Calculated properties

## rutile TiO2 with 2 La for Ti and 1 O vacancy in 8 formula units, lowest arrangement found, (101) film clamped to the lattice of SnO2, space group P1, the ideal rutile cell's axes, single domain at 0 K and fixed strain
DFT (PBEsol) results
remark: the same calculation in r2SCAN+rVV10 missed its lab check; the rutile cell is probably only metastable; the rutile cell is partly reconstructed; for one orientation of the dopants; r2SCAN+rVV10 missed a lab check of how strain shifts anatase's soft mode; undoped rutile TiO2 comes out much too soft
field-induced polarization perpendicular to the film at 1 MV/cm, for the softer field polarity: 2.62 μC cm⁻²
out-of-plane W_st at 1 MV/cm (softer field polarity): 1.31 J/cm³

## rutile TiO2 with 2 Y for Ti and 1 O vacancy in 8 formula units, lowest arrangement found, (101) film clamped to the lattice of MoO2, space group P1, the ideal rutile cell's axes, single domain at 0 K and fixed strain
DFT-LDA results
remark: the same calculation in r2SCAN+rVV10 missed its lab check; r2SCAN+rVV10 missed a lab check of how strain shifts anatase's soft mode; undoped rutile TiO2 comes out much too soft
field-induced polarization perpendicular to the film at 1 MV/cm, for the softer field polarity: 3.10 μC cm⁻²
out-of-plane W_st at 1 MV/cm (softer field polarity): 1.55 J/cm³

## B1 MgO with 4 substitutional Be on the Mg sublattice per 16-formula-unit supercell, one quasi-random cell, (111) film at -2% biaxial strain, space group P1, pseudocubic axes a ≤ b ≤ c, single domain at 0 K and fixed strain
DFT (PBEsol) results
remark: not checked against measurements; for one orientation of the dopants; r2SCAN+rVV10 missed a lab check of how strain shifts anatase's soft mode; r2SCAN+rVV10 misses the rise in permittivity seen in real (Be,Mg)O films
field-induced polarization perpendicular to the film at 1 MV/cm, for the softer field polarity: 0.86 μC cm⁻²
out-of-plane W_st at 1 MV/cm (softer field polarity): 0.43 J/cm³

## rutile TiO2 with 2 Ti replaced by Al and 1 oxygen vacancy in a supercell of 8 formula units, lowest arrangement found, (101) film strained 50% of the way to the lattice of SnO2, space group P1, the ideal rutile cell's axes, single domain at 0 K and fixed strain
DFT-LDA results
remark: the same calculation in r2SCAN+rVV10 missed its lab check; the cell is polar, so this may be a frozen ferroelectric's response; r2SCAN+rVV10 missed a lab check of how strain shifts anatase's soft mode; undoped rutile TiO2 comes out much too soft
field-induced polarization perpendicular to the film at 1 MV/cm, for the softer field polarity: 5.74 μC cm⁻²
out-of-plane W_st at 1 MV/cm (softer field polarity): 2.86 J/cm³

## perovskite SrTiO3 with 1 La for Sr and 1 Al for Ti in 4 formula units, lowest arrangement found, (001) film at 0% biaxial strain, space group P1, pseudocubic axes a ≤ b, single domain at 0 K and fixed strain
r2SCAN+rVV10 with PBEsol's Born charges and ε∞ results
remark: this method missed its lab check; for one orientation of the dopants; the cell is polar, so this may be a frozen ferroelectric's response; r2SCAN+rVV10 missed a lab check of how strain shifts anatase's soft mode; omits the quantum motion that keeps real SrTiO3 non-polar
field-induced polarization perpendicular to the film at 1 MV/cm, for the softer field polarity: 5.28 μC cm⁻²
out-of-plane W_st at 1 MV/cm (softer field polarity): 2.63 J/cm³

## rutile TiO2 with 2 Ti replaced by Al and 1 oxygen vacancy in a supercell of 8 formula units, lowest arrangement found, (101) film strained 50% of the way to the lattice of RuO2, space group P1, the ideal rutile cell's axes, single domain at 0 K and fixed strain
r2SCAN+rVV10 with PBEsol's Born charges and ε∞ results
remark: this method missed its lab check; r2SCAN+rVV10 missed a lab check of how strain shifts anatase's soft mode; undoped rutile TiO2 comes out much too soft
field-induced polarization perpendicular to the film at 1 MV/cm, for the softer field polarity: 5.19 μC cm⁻²
out-of-plane W_st at 1 MV/cm (softer field polarity): 2.58 J/cm³

## rutile TiO2 with 2 Ti replaced by Sc and 1 oxygen vacancy in a supercell of 8 formula units, most stable configuration found, pseudomorphic (110) film on SnO2, Cm symmetry, parent rutile axes a ≤ b, monodomain, 0 K, fixed strain
r2SCAN+rVV10 with PBEsol's Born charges and ε∞ results
remark: this method missed its lab check; for one orientation of the dopants; the cell is polar, so this may be a frozen ferroelectric's response; r2SCAN+rVV10 missed a lab check of how strain shifts anatase's soft mode; undoped rutile TiO2 comes out much too soft
field-induced polarization perpendicular to the film at 1 MV/cm, for the softer field polarity: 2.66 μC cm⁻²
out-of-plane W_st at 1 MV/cm (softer field polarity): 1.36 J/cm³

## rutile TiO2 with 2 Ti replaced by Al and 1 oxygen vacancy in a supercell of 16 formula units, (101) film with in-plane lattice fixed to SnO2, most favorable arrangement found, P1 symmetry, in the ideal rutile frame, one domain, fixed-cell response at 0 K
DFT-LDA results
remark: the same calculation in r2SCAN+rVV10 missed its lab check; the rutile cell can't hold a distortion that may lower it; for one orientation of the dopants; r2SCAN+rVV10 missed a lab check of how strain shifts anatase's soft mode; undoped rutile TiO2 comes out much too soft
field-induced polarization perpendicular to the film at 1 MV/cm, for the softer field polarity: 7.60 μC cm⁻²
out-of-plane W_st at 1 MV/cm (softer field polarity): 3.91 J/cm³

## rutile TiO2 with 2 Ti replaced by Al and 1 oxygen vacancy in a supercell of 8 formula units, lowest-energy config. found, (110) film, +2% biaxial strain, SG Cm, ideal rutile axes a ≤ b, single-domain, 0 K, const. strain
DFT (PBEsol) results
remark: the same calculation in r2SCAN+rVV10 missed its lab check; the cell is polar, so this may be a frozen ferroelectric's response; r2SCAN+rVV10 missed a lab check of how strain shifts anatase's soft mode; undoped rutile TiO2 comes out much too soft
field-induced polarization perpendicular to the film at 1 MV/cm, for the softer field polarity: 4.06 μC cm⁻²
out-of-plane W_st at 1 MV/cm (softer field polarity): 2.18 J/cm³

## rutile TiO2 with 2 Ti replaced by Al and 1 oxygen vacancy in a supercell of 16 formula units, lowest arrangement found, (101) film strained 50% of the way to the lattice of MoO2, space group P1, the ideal rutile cell's axes, single domain at 0 K and fixed strain
r2SCAN+rVV10 with PBEsol's Born charges and ε∞ results
remark: this method missed its lab check; the rutile cell can't hold a distortion that may lower it; for one orientation of the dopants; seems to include a switch that may be irreversible; the cell is polar, so this may be a frozen ferroelectric's response; r2SCAN+rVV10 missed a lab check of how strain shifts anatase's soft mode; undoped rutile TiO2 comes out much too soft
field-induced polarization perpendicular to the film at 1 MV/cm, for the softer field polarity: 26.69 μC cm⁻²
out-of-plane W_st at 1 MV/cm (softer field polarity): 6.33 J/cm³

## anatase TiO2 with 1 Ti replaced by Sn in a supercell of 8 formula units, (101) film biaxially strained by 0%, P-42m structure, indexed on the parent anatase cell, single domain, clamped at constant strain, 0 K
r2SCAN+rVV10 with PBEsol's Born charges and ε∞ results
remark: this method missed its lab check; r2SCAN+rVV10 missed a lab check of how strain shifts anatase's soft mode
field-induced polarization perpendicular to the film at 1 MV/cm, for the softer field polarity: 4.44 μC cm⁻²
out-of-plane W_st at 1 MV/cm (softer field polarity): 2.22 J/cm³

## perovskite phase of BaTiO3, (001) film clamped to the lattice of SrVO3, space group P4mm, pseudocubic axes a ≤ b, single domain at 0 K and fixed strain
DFT (PBEsol) results
remark: the same calculation in r2SCAN+rVV10 missed its lab check; the cell is polar, so this may be a frozen ferroelectric's response; r2SCAN+rVV10 missed a lab check of how strain shifts anatase's soft mode
field-induced polarization perpendicular to the film at 1 MV/cm, for the softer field polarity: 1.50 μC cm⁻²
out-of-plane W_st at 1 MV/cm (softer field polarity): 0.77 J/cm³

## (Al, F) co-doped rutile TiO2 with 1 Al replacing Ti and 1 F replacing O in 8 formula units, most stable arrangement found, (110)-oriented film, +2% in-plane biaxial strain, P1 symmetry, axes of the ideal rutile cell, a ≤ b, monodomain, clamped-cell response at 0 K
DFT-LDA results
remark: the same calculation in r2SCAN+rVV10 missed its lab check; the cell is polar, so this may be a frozen ferroelectric's response; r2SCAN+rVV10 missed a lab check of how strain shifts anatase's soft mode; undoped rutile TiO2 comes out much too soft
field-induced polarization perpendicular to the film at 1 MV/cm, for the softer field polarity: 6.89 μC cm⁻²
out-of-plane W_st at 1 MV/cm (softer field polarity): 3.51 J/cm³

## perovskite (SrTiO3)_4 containing 1 substitutional Zr at Ti positions, P1 film in (110) orientation, epitaxial strain η = 0%, pseudocubic axes chosen so that a ≤ b, one domain, lattice vectors held fixed, T = 0 K
r2SCAN+rVV10 with PBEsol's Born charges and ε∞ results
remark: this method missed its lab check; for one orientation of the dopants; seems to include a switch that may be irreversible; the cell is polar, so this may be a frozen ferroelectric's response; r2SCAN+rVV10 missed a lab check of how strain shifts anatase's soft mode; omits the quantum motion that keeps real SrTiO3 non-polar
field-induced polarization perpendicular to the film at 1 MV/cm, for the softer field polarity: 33.77 μC cm⁻²
out-of-plane W_st at 1 MV/cm (softer field polarity): 7.01 J/cm³

## rock-salt MgO with 1 Be for Mg in 16 formula units, (111) film clamped to the lattice of VN, space group Cm, pseudocubic axes a ≤ b ≤ c, single domain at 0 K and fixed strain
r2SCAN+rVV10 with PBEsol's Born charges and ε∞ results
remark: not checked against measurements; r2SCAN+rVV10 missed a lab check of how strain shifts anatase's soft mode; r2SCAN+rVV10 misses the rise in permittivity seen in real (Be,Mg)O films
field-induced polarization perpendicular to the film at 1 MV/cm, for the softer field polarity: 0.79 μC cm⁻²
out-of-plane W_st at 1 MV/cm (softer field polarity): 0.40 J/cm³

## rutile TiO2 with 2 Ti replaced by Al and 1 oxygen vacancy in a supercell of 16 formula units, P1 configuration, lowest in energy of those found, (100) film with biaxial strain η = +2%, ideal rutile setting, single domain at T = 0 K and constant strain
DFT-LDA results
remark: the same calculation in r2SCAN+rVV10 missed its lab check; the rutile cell can't hold a distortion that may lower it; the cell is polar, so this may be a frozen ferroelectric's response; r2SCAN+rVV10 missed a lab check of how strain shifts anatase's soft mode; undoped rutile TiO2 comes out much too soft
field-induced polarization perpendicular to the film at 1 MV/cm, for the softer field polarity: 6.73 μC cm⁻²
out-of-plane W_st at 1 MV/cm (softer field polarity): 3.39 J/cm³